Computed values

- chlorine-terminated Ge(001)-2×1 surface, reaction SiCl2(g) + Cl* → SiCl3* (insertion in a surface bond) at a surface Sn atom next to Ge, 2.56 nm² cell: r2SCAN+rVV10 bond distance of the new Si-Sn bond in the product state 2.60 Å, bond distance of the new Si-Cl bond in the product state 2.02 Å